Computed values

[r2SCAN+rVV10] clean (2 × 1) Si(001) surface, band of the bend of GeH bonded to three Si (2 modes per cell) at the reacting site after the step AsH3(g) → AsH2* + H* (at neighbouring atoms of two dimers in one row (bare Si and bare Ge)), A_cell = 2.4 nm² (remark: not checked against measurements; this method's intensities are noisy on Si and Ge, and weak ones by twofold or more; the product may have lower forms): infrared intensity (per cell, field normal to the surface) = 0.0 km/mol
[ωB97X-D3(BJ)] transition state of the gas-phase abstraction SiH(N(CH3)2)3 + OH → Si(N(CH3)2)3 + H2O, along the doublet reaction coordinate: magnitude of the imaginary frequency = 139 cm-1, Si-O distance (additional bond between the two reactants) = 2.91 Å, Si-O Mayer bond order (additional bond between the two reactants) = 0.16, total Hirshfeld charge on the first reactant's atoms = 0.10 e, net spin population on the first reactant's atoms = 0.20
[ωB97M-V/SMD//B3LYP-D4 with 12 explicit outer waters] H⁺ release from aqueous [GaF2(H2O)4]⁺ to form dissolved [GaF2(OH)(H2O)3] (remark: this method missed its lab check; the method's mean absolute error on like measurements is 1.6 log units): pKa at 25 °C = 6.7, standard Gibbs energy of reaction at 25 °C = 38.0 kJ/mol
[HSE06 on r2SCAN geometries] amorphous In-Ga oxide (In:Ga = 1:2), Ga atom (bonded to 5 O; to 6 O without the defect; 3.64 Å from the defect) at an O vacancy holding one H (charge -1; as H on metal; the missing O was bonded to 4 In; nearest metals In at 2.0 Å, In at 2.1 Å, In at 2.2 Å, In at 2.8 Å and Ga at 3.3 Å) (remark: such values missed their lab check; a learned potential made the glass; metals trap two of the electrons, and in HSE06 such forms are almost never as stable as charge +1): quadrupole coupling C_Q of ⁷¹Ga = -30.9 MHz
[optB88-vdW//rev-vdW-DF2] AlF overlayer on IrAl(110) with both Al and Ir exposed, lateral cell area: 1.02 nm² (remark: not checked against measurements; the surface itself rearranges; at best metastable in rev-vdW-DF2): mean adsorption energy per adsorbate (negative if bound) (12.7 per nm²) = -2.34 eV
[RPBE] B31 NiSi, Pd replacing Ni (remark: not checked against measurements): relaxation volume = 6.3 Å³, slope of the formation energy with tensile biaxial strain in the (001) plane = -62 meV/%, slope of the formation energy with tensile strain under uniaxial stress along [100] = -25 meV/%
[PBE0-D3(BJ)//ωB97X-D3(BJ)] gaseous Ru(acac)(CO)⁻, triplet, anion of: (acetylacetonato)(carbonyl)ruthenium (remark: the singlet is spin-contaminated, so the true gap may differ much; a ground state's spin is unsure): electronic energy of the singlet relative to the triplet = 0.09 eV
[rev-vdW-DF2 on r2SCAN+rVV10 geometries] a-Si2N2O, reaction Si-N + NH3 → Si-NH2 + H-N of one molecule with one Si-N bond, lowest of all such bonds tested (remark: barely checked against measurements; a learned potential made the glass; probably about 0.2 eV too low, to judge by coupled cluster on molecules): transition-state energy (relative to the free gas and the empty glass) = 0.29 eV
[r2SCAN ΔSCF on r2SCAN+rVV10 geometries] (2×2) phase of fcc-site O on Ir(111) at 1/4 ML coverage, N atom (bonded to 2 C and Ti; one of 2 alike) of intact adsorbed Ti(NMe2)4, at a coverage of 0.98/nm² (remark: its lab check passed, but had no case like this; partly dissociated, with a bond stretched by over 18%): core-level N 1s binding energy (from the Fermi level, calibrated to one measured line) = 397.46 eV
[DFT-PBEsol] (11-25)[1-100] STGB in hcp Re (remark: the same calculation in r2SCAN missed its lab check): grain boundary energy = 2.043 J/m²
[ωB97M-V/SMD//B3LYP-D4 with no outer waters] [Ru(OH)3(H2O)3](aq), S = 1/2 state in an octahedral environment: HOMO energy = -8.108 eV, LUMO energy (may be a diffuse state) = 0.448 eV, continuum solvation energy = -181.3 kJ/mol, dipole moment = 6.77 D
[DFT-HSE06] threefold-coordinated N with a dangling bond (bonded to two Si and one Ga) near Si3N4/GaN interfaces on polar GaN faces, a-Si3N4/GaN(0001) Ga-face, interface 1, 1.4 Å into the a-Si3N4 (remark: one site in one model; the glass itself may hold the carrier; this method missed its lab check): transition level above valence band of GaN (0/-1) = 0.60 eV
[RPBE on rescaled PBEsol geometries] Cu (Fm-3m, cubic), molybdenum impurity atom on the (111) facet, Mo adatom bound to the {100}-microfaceted (A) step of unreconstructed (557), terrace width 12.4 Å, Mo spacing 7.6 Å along the step (remark: relaxed with another moment than this method's): magnetic moment of Mo = 3.2 μB
[DFT-r2SCAN] amorphous InGaZnO4 (cooled at 3 K/ps), O atom (bonded to 2 In and 2 Zn; 3.88 Å from the defect) at interstitial H (charge +1; as a hydroxyl; nearest metals Ga at 2.3 Å, In at 2.5 Å, In at 2.8 Å, In at 3.1 Å and Zn at 3.2 Å) (remark: such values missed their lab check; a learned potential made the glass): quadrupole coupling C_Q of ¹⁷O = 1.18 MHz, field-gradient asymmetry η = 0.53
[r2SCAN+rVV10] polar Pca2₁ phase of Hf0.5Zr0.5O2 with 6.25 cat.% Ti, in-plane lattice fixed to the polar phase's (111) plane at -1% biaxial strain, most stable orientation of this phase, one Hf15Zr15Ti2O64 special quasirandom structure: effective coordination number of O = 3.4, mean bond length of O = 2.120 Å
[PBEsol on r2SCAN+rVV10 geometries] Mg_Al–V_N complex at the 180° (10-10) domain wall in wurtzite AlN, (10-10) IDB*, defect charge q = +2, sites (0.333, 0.667, 0) and (0.333, 0.667, -0.5) referred to the non-polar parent structure, wall area per defect 93 Å² (remark: not checked against measurements; uncorrected for its images' field, which can attract the wall): binding energy to the wall (positive if they attract) = 0.475 eV, size of its energy difference between the two domains = 0.184 eV
[r2SCAN+rVV10] a shorted capacitor of polar (Pca21) HfO2 (001) between N-ended WN(0001) electrodes, 8 cation planes thick, NiAs-type WN strained to fit the film, abrupt single-domain model, polarization counted from cubic fluorite, at the interface that the polarization points toward (remark: not checked against measurements; the electrode is strained by up to 6.7%; an electrode reconstructed; the film reconstructed here): areal density of contacts from the film's Hf to the electrode's N = 8.9 per nm², shortest length of contacts from the film's Hf to the electrode's N = 2.15 Å, mean length of contacts from the film's Hf to the electrode's N = 2.28 Å, areal density of contacts from the film's Hf to the electrode's W = 21.7 per nm², shortest length of contacts from the film's Hf to the electrode's W = 3.34 Å, mean length of contacts from the film's Hf to the electrode's W = 3.71 Å
[rev-vdW-DF2] Zn(Me-amd) adsorbed on Ru(0001), Me-amd: N,N'-dimethylacetamidinate (remark: some starts fell apart, so it may be short-lived): net Bader charge on the adsorbate = -0.12 e, work function change on adsorption (one adsorbate per 1.02 nm²) = -1.54 eV, highest harmonic wavenumber of the adsorbate = 3077 cm-1
[r2SCAN + Landauer transport] Al at the Σ5 (310)[001] symmetric tilt grain boundary in fcc Rh, substituting for Rh, 1.09 solute atoms per nm² (remark: this method missed its lab check on pure metals' clean boundaries; may not be converged): specific resistance added to the clean boundary's = 0.022 fΩ m², specific resistance = 0.546 fΩ m², mean electron reflection probability = 56.4 %, Landauer conductance per area = 1.032 ×10¹⁵ S/m²
[DFT-PBEsol] CaHfO3 with the perovskite structure, P21/m phase, (001) film, biaxial strain of +2%, a ≤ b in pseudocubic notation (remark: not checked against measurements): lattice constant a = 4.054 Å, lattice constant b = 4.054 Å, lattice constant c = 3.933 Å, volume per formula unit = 64.59 Å³, mean bond angle at the anions that join octahedra = 146.6 degrees, largest deviation of a cell angle from 90° = 1.9 degrees
[harmonic transition-state theory on r2SCAN+rVV10//rev-vdW-DF2] the reaction SiC* → C* + Si* on Co/Si-terminated CoSi(100) (remark: the same calculation in rev-vdW-DF2 missed its lab check on barriers; the slab's lower magnetic state isn't used): log10 of the forward rate constant in s⁻¹ (200 °C) = 1.5, log10 of the forward rate constant in s⁻¹ (300 °C) = 3.5, log10 of the forward rate constant in s⁻¹ (400 °C) = 4.8
[CCSD(T)//ωB97X-D3(BJ)] the gas-phase dissociative ionization e⁻ + SnHBr → SnBr⁺ + H + 2 e⁻ (remark: not checked against measurements): thermochemical threshold energy at 0 K = 9.59 eV
[r2SCAN+rVV10] polar Pca2₁ phase of Hf0.5Zr0.5O2 with 6.25 cat.% Ge, film orientation (001), biaxial strain -3%, one Hf15Zr15Ge2O64 SQS, switching path: uniform, via tetragonal (remark: not checked against measurements): switching barrier = 73.5 meV per formula unit, energy of the reversed state relative to the start, with the dopants left in place = 12.0 meV per formula unit, spontaneous polarization (half the charge switched along c) = 57.4 μC/cm²
[DD-RSH-CAM] Si2CN4 (Aea2, orthorhombic), H replacing N, substitutional site 8b, coordination number 1 with C ligands, mean bond length at the site 1.21 Å (remark: a further charge may be stable): highest stable charge = 2 e